Compound, Space group, System, Functional, Remark, Result
GaP (gallium(III) phosphide), -, "ruthenium on the gallium site (Ru_Ga), charge -1, spin 1, about C3v symmetry, nucleus: P with 1 Ru at 2.27 Å and 3 Ga at 2.36 to 2.37 Å, 2.27 Å from the atom with the most spin", DD-PBE0 on HSE06 geometries, the ground state is unsure; the isotropic part lacks core polarization, isotropic component of the phosphorus-31 hyperfine tensor -28.6 MHz; ³¹P anisotropic hyperfine coupling constant b (A∥ = a + 2b) -2.64 MHz
gas-phase reaction SiCl4 + CH3C(O)OH → SiCl3OC(CH3)(O) + HCl, -, -, PW6B95-D3(BJ)//ωB97X-D3(BJ), "the same calculation in ωB97M-V missed its lab check on activation energies; part of the path wasn't followed, so the barrier may be higher", "ΔH‡ (298 K, singlet path, vs. separated reactants) 58.2 kJ/mol"
diffusion of Cl along the Σ11 (332)[1-10] symmetric tilt GB in fcc Cu, -, -, r²SCAN, this method missed its lab check, energy of the segregated solute minus that at its most stable site in bulk Cu -0.96 eV
the gas-phase abstraction SiCl(CH3)3 + Cl → SiCl(CH2)(CH3)2 + HCl, -, -, PBE0-D3(BJ)//ωB97X-D3(BJ), -, ΔH_r(T = 298 K) -9.5 kJ/mol
"CH3C(CH2)NC(CH2)NC(CH2)CH3* → CH3C(CH)NC(CH2)NC(CH2)CH3* + H* step on the (001) face of Al/Cu-terminated η2-CuAl, indexed with b < c < a", -, -, rev-vdW-DF2, -, "d_TS(C-H), breaking bond 1.44 Å; absolute value of the transition-state imaginary frequency, frozen slab 895 cm^-1; net QTAIM charge on the adsorbate in the transition state -2.57 e; zero-point vibrational energy correction to the forward reaction barrier -0.22 eV"
HfZrO4, Pc, "Ag on Hf's site, polar orthorhombic phase, Hf and Zr in alternate (001) planes, charge +1, spin 1, about C1 symmetry, nucleus: O with 2 Zr at 2.18 to 2.27 Å, 1 Hf at 2.24 Å, 1 O at 2.35 Å and 1 Ag at 2.52 Å, with the most spin", DD-PBE0 on HSE06 geometries, "a lower, rearranged state exists", a_iso(¹⁷O) -21.4 MHz; anisotropic ¹⁷O hyperfine coupling constant b (A∥ = a + 2b) -55.5 MHz; nuclear quadrupole coupling constant of ¹⁷O -12.4 MHz; atomic spin population (Voronoi partitioning) 0.713 electrons
a Si vacancy near the interface of Hf0.5Zr0.5O2/SiO2 on Si(001), -, "1.7 Å into the Si from interface 1, the upper (001) face of Si against SiO2, at a site bonded to 4 Si", TASK, one site in one model; shallow levels aren't counted; includes a wider rearrangement of the stack, q for all E_F within the Si band gap 0.00 e
baddeleyite (zirconium oxide), -, "magnesium on the zirconium site (Mg_Zr), charge -2, no free-carrier scattering, 1e20 defects/cm³", HSE06 (partly with r2SCAN force constants) + T-matrix and Boltzmann transport, the same calculation in r2SCAN missed its lab check on dopants that give free carriers; the defect's scattering is probably a little low; the host's anharmonic force constants fit less well than usual, mean defect scattering rate of 4 THz phonons 77 ns⁻¹
K on W's site in amorphous WSi2, -, mean over sites, PBEsol on r2SCAN geometries, not checked against measurements; a learned potential made the glass; some hops differ from the host atom's; only 1 site gave a value; sites were chosen for an easy hop of the host's atom, excess activation energy of vacancy-mediated hopping over W's own (hop barrier difference less vacancy binding) -3.53 eV
subsurface interstitial H under the Al-terminated NiAl(100) surface, -, "1.5 H atoms/nm², most stable site up to 2.15 Å deep", rev-vdW-DF2, -, height of H relative to the top atomic plane of the clean surface -1.37 Å; H–Ni nearest-neighbour distance 1.63 Å; H–Al nearest-neighbour distance 2.03 Å; H Bader charge -0.65 e
Mg substituting for Al at the coincidence interface of RuAl(110) with O-terminated α-quartz SiO2(0001), -, "one solute atom per 1.26 nm², matched at 10:6 surface cells, rotated by 0°, SiO2 strained by 1.1% and -1%", r²SCAN, "this method missed its lab check; an idealized interface, with no sites tried inside the SiO2; the partner has distorted; may not be fully relaxed; the host has moments that may be an artifact; the interface was relaxed in a higher electronic state; the conductor would break within itself first; the fracture surfaces are metastable; the bare oxygen-rich face may have a lower form", "Δ(2γ_int) per solute atom in the Rice-Wang model, solute on the RuAl fracture surface (negative = embrittling) 0.19 eV; change in interfacial work of separation ΔW_sep per area, solute on the RuAl side after fracture 0.02 J/m²"
pristine wurtzite ZnO(10-10), -, "etch step (*Cl)2(*O)2(*OH)Zn → the surface without it + ZnCl2(g) (ZnCl2 leaving; once the site has reacted with 2 HCl), 1.34 nm² cell", r2SCAN+rVV10, -, ΔZPE of reaction to the separated products -0.02 eV